- MoTaN in P4/nmm, No. 129, Li_Mo, 1 in 8: r²SCAN lattice parameter a 3.068 Å, lattice constant c 7.788 Å, average distance from the impurity site to its closest neighbour 2.058 Å, relative change in volume per atom -0.919 %
- Hf3InN2 in P63/mmc, Fe substituting for In, 1 in 6: r²SCAN lattice parameter a 3.199 Å, lattice constant c 20.07 Å, mean distance between the dopant and its 12 nearest neighbours 3.087 Å, relative change in volume per atom -1.025 %
- CuPtZr4, (100) surface slab, about 10 Å thick: PBEsol lattice parameter a 5.182 Å, lattice parameter b 6.637 Å, mean distance to the closest neighbouring atom 2.700 Å, out-of-plane distance between the outermost atoms 8.182 Å
- SnCdAg2S4 in Pmn21, No. 31, Nb_Sn, 1 in 4: r²SCAN lattice parameter a 8.067 Å, lattice parameter b 7.165 Å, lattice constant c 6.765 Å, mean distance between the dopant and its 4 nearest neighbours 2.346 Å, relative change in volume per atom -0.627 %
- WOF3, sheet: r²SCAN lattice parameter a 5.508 Å, lattice parameter b 5.542 Å, out-of-plane distance between the outermost atoms 3.640 Å
- Sn4TaS7Se3 in P3m1, No. 156: r2SCAN+D3(BJ) lattice parameter a 3.648 Å, lattice constant c 30.16 Å
- ordered PdSe0.5S1.5 in P21, No. 4: r²SCAN lattice parameter a 5.650 Å, lattice parameter b 5.541 Å, lattice constant c 8.009 Å, density ρ 5.139 g/cm3, mean distance to the closest neighbouring atom 2.224 Å, ∠(a, c) of the conventional cell 90.07 degrees
- Al2In2BAs5 in R3m, No. 160, Ge_In (site 2 of 2), 1 in 8: r²SCAN lattice parameter a 4.023 Å, lattice constant c 49.56 Å, mean distance between the dopant and its 4 nearest neighbours 2.460 Å, relative change in volume per atom -0.676 %